r2SCAN+rVV10 predicts that layered hexagonal AlN alloyed with Sc (50% of the cation sublattice), flat layers imposed (+1% biaxial strain relative to the wurtzite phase's (0001) plane, one Al$_{24}$Sc$_{24}$N$_{48}$ SQS cell) has a Bader charge of Al (average) of 2.51 e, a Bader charge of Sc (average) of 1.87 e and a Bader charge of N (average) of -2.19 e. r2SCAN+rVV10 predicts that cubic zinc-blende Al$_{0.67}$Sc$_{0.33}$N with 16.7% of the cations substituted by In (no applied stress, one SQS realization with cell contents Al$_{24}$Sc$_{16}$In$_{8}$N$_{48}$) has a Bader charge of Al (average) of 2.48 e, a Bader charge of Sc (average) of 1.87 e, a Bader charge of In (average) of 1.48 e and a Bader charge of N (average) of -2.11 e. r2SCAN+rVV10 gives wurtzite Al$_{0.67}$Sc$_{0.33}$N with Zn on 4.17% of the cation sites and O on 4.17% of the anion sites (no applied stress, one SQS realization with cell contents Al$_{30}$Sc$_{16}$Zn$_{2}$N$_{46}$O$_{2}$) a Bader charge of Al (average) of 2.49 e, a Bader charge of Sc (average) of 1.89 e, a Bader charge of Zn (average) of 1.08 e, a Bader charge of N (average) of -2.27 e and a Bader charge of O (average) of -1.45 e. r2SCAN+rVV10 predicts that rock-salt Ga$_{0.75}$Sc$_{0.25}$N doped with 50 at.% Al (cation basis) (no applied stress, one SQS realization with cell contents Al$_{24}$Sc$_{12}$Ga$_{12}$N$_{48}$) has a Bader charge of Al (average) of 2.52 e, a Bader charge of Sc (average) of 1.90 e, a Bader charge of Ga (average) of 1.73 e and a Bader charge of N (average) of -2.17 e. r2SCAN+rVV10 gives Ca-Ta codoped zincblende AlN with 16.7% and 8.33% of the cations replaced, respectively (no applied stress, one SQS realization with cell contents Al$_{36}$Ca$_{8}$Ta$_{4}$N$_{48}$) a Bader charge of Al (average) of 2.48 e, a Bader charge of Ta (average) of 2.47 e, a Bader charge of Ca (average) of 1.42 e and a Bader charge of N (average) of -2.30 e. r2SCAN+rVV10 gives wurtzite AlN with Be on 2.08% of the cation sites and O on 2.08% of the anion sites (no applied stress, one SQS realization with cell contents Al$_{47}$BeN$_{47}$O) a Bader charge of Al (average) of 2.50 e, a Bader charge of Be (average) of 1.73 e, a Bader charge of N (average) of -2.50 e and a Bader charge of O (average) of -1.77 e. r2SCAN+rVV10 gives zinc blende AlN with O on 6.25% of the anion sites and compensating vacancies on 2.08% of the cation sites (stress-free, Al47N45O3 cell) a Bader charge of Al (average) of 2.50 e, a Bader charge of N (average) of -2.49 e and a Bader charge of O (average) of -1.75 e. r2SCAN+rVV10 predicts that layered hexagonal AlN alloyed with B (16.7% of the cation sublattice), flat layers imposed (-3% biaxial strain relative to the wurtzite phase's (0001) plane, one Al$_{40}$B$_{8}$N$_{48}$ SQS cell) has a Bader charge of Al (average) of 2.51 e, a Bader charge of B (average) of 2.30 e and a Bader charge of N (average) of -2.47 e. r2SCAN+rVV10 predicts that rocksalt-structured AlN with 8.33% of its cation sites taken by Zn and 8.33% by Hf (no applied stress, one SQS realization with cell contents Al$_{40}$Zn$_{4}$Hf$_{4}$N$_{48}$) has a Bader charge of Al (average) of 2.54 e, a Bader charge of Hf (average) of 2.41 e, a Bader charge of Zn (average) of 1.20 e and a Bader charge of N (average) of -2.42 e. r2SCAN+rVV10 predicts that wurtzite AlN with Lu on 8.33% of the cation sites ((0001) film at +1% biaxial strain, one quasi-random Al44Lu4N48 cell) has a Bader charge of Al (average) of 2.50 e, a Bader charge of Lu (average) of 1.94 e and a Bader charge of N (average) of -2.45 e. r2SCAN+rVV10 gives polar orthorhombic (Pca2_1) HfO$_{2}$, Al on 6.25% of cation sites, Si on 3.12% of cation sites, compensating O vacancies on 1.56% of O sites (no applied stress, one SQS realization with cell contents Hf$_{29}$Al$_{2}$SiO$_{63}$) a Bader charge of Al (average) of 2.59 e, a Bader charge of Hf (average) of 2.73 e, a Bader charge of Si (average) of 3.32 e and a Bader charge of O (average) of -1.39 e. r2SCAN+rVV10 gives rock salt Al0.83Sc0.17N with compensating vacancies on 2.08% of the cation sites and compensating vacancies on 2.08% of the N sites (no applied stress, one SQS realization with cell contents Al$_{39}$Sc$_{8}$N$_{47}$) a Bader charge of Al (average) of 2.53 e, a Bader charge of Sc (average) of 1.90 e and a Bader charge of N (average) of -2.42 e. r2SCAN+rVV10 predicts that wurtzite AlN containing 16.7 at.% scandium relative to total cations ((0001) thin film under 0% biaxial strain, one quasirandom Al$_{40}$Sc$_{8}$N$_{48}$ supercell) has a Bader charge of Al (average) of 2.50 e, a Bader charge of Sc (average) of 1.89 e and a Bader charge of N (average) of -2.40 e. r2SCAN+rVV10 gives Al$_{0.75}$Sc$_{0.25}$N (wurtzite), Ca content 4.17% and Zr content 4.17% of cation sites (no applied stress, one SQS realization with cell contents Al$_{32}$Sc$_{12}$Zr$_{2}$Ca$_{2}$N$_{48}$) a Bader charge of Al (average) of 2.49 e, a Bader charge of Zr (average) of 2.29 e, a Bader charge of Sc (average) of 1.88 e, a Bader charge of Ca (average) of 1.43 e and a Bader charge of N (average) of -2.29 e. r2SCAN+rVV10 gives rock salt AlN with Mg on 12.5% of the cation sites and Zr on 12.5% of the cation sites (stress-free, one quasi-random Al36Mg6Zr6N48 cell) a Bader charge of Al (average) of 2.53 e, a Bader charge of Zr (average) of 2.36 e, a Bader charge of Mg (average) of 1.71 e and a Bader charge of N (average) of -2.41 e. r2SCAN+rVV10 gives wurtzite AlN with In on 12.5% of the cation sites and Gd on 12.5% of the cation sites (stress-free, one quasi-random Al36In6Gd6N48 cell) a Bader charge of Al (average) of 2.49 e, a Bader charge of Gd (average) of 1.86 e, a Bader charge of In (average) of 1.54 e and a Bader charge of N (average) of -2.29 e.